Calculated properties

1. decomposition of surface-bound Ru(cyclo-C(CHCH₃)CHCHCHCHCH) to adsorbed Ru and adsorbed cyclo-C(CHCH₃)CHCHCHCHCH on ruthenium (0001): r2SCAN+rVV10//rev-vdW-DF2 (remark: this method puts whole depositions too far uphill) energy of reaction with all species adsorbed separately -0.46 eV
2. reaction MoCp(CO)2(NO)* → Mo(cyclo[CCHCHCHCH])(CO)2(NO)* + H* on Mo(111): optB88-vdW//rev-vdW-DF2 (remark: this method puts whole depositions too far uphill) energy of reaction with all species adsorbed separately 0.35 eV